Compound, Symmetry, Functional, Remark, Result, measured
NaLi4NbO5, "P-1, triclinic", DFT (r2SCAN), the crystal is unstable, oxidation potential vs. Li metal 2.65 V; reduction limit V_red (vs. Li) 0.63 V; width of the stable potential window against lithium 2.03 V, -
Tl2Fe2Cr2O11, "R3m, rhombohedral", r2SCAN+U, -, net magnetic moment μ 0.0 μB/atom, -
Ti8Rh3B6, "Cmmm, orthorhombic", DFT (r2SCAN), -, formation energy from the elements -0.9 eV per atom, -
Tl3MnI5, I4/mcm, r2SCAN+U, -, ρ_calc 6.12 g/cm³; decomposition energy (negative if stable) 20 meV atom⁻¹, -
Fe7O9F3, P1, r2SCAN+U, -, ρ_calc 4.81 g/cm³; decomposition energy (negative if stable) 39 meV atom⁻¹, -
AlTiTaO6, "P42nm, tetragonal", DFT (r2SCAN), -, B_0 228 GPa, -
RbBrCl2, P6222, DFT (r2SCAN), -, average volume per atom 35 Å^3/atom, -
ZnCrSe2, "I-42d, tetragonal", DFT (r2SCAN), -, largest local moment 3.51 μ_B; saturation magnetic polarisation J_s 0.50 T; Fermi-level spin polarization magnitude 100 %; FM stabilisation energy against the most favourable competing order 25 meV per magnetic atom, -
cinnabar-type HgO, -, r2SCAN+rVV10, -, B_0 46 GPa, HgO (Pnma): bulk modulus = 44 GPa
TlTaO3, R3m, r2SCAN+rVV10, -, average volume per atom 15 Å^3/atom, -
Cs3Cd2F7, "P4/mmm, tetragonal", r2SCAN+rVV10, -, net magnetic moment μ 0.0 μB/atom, -
KCaInSb2, "Cmme, orthorhombic", r2SCAN+rVV10, -, net magnetic moment μ 0.0 μB/atom, -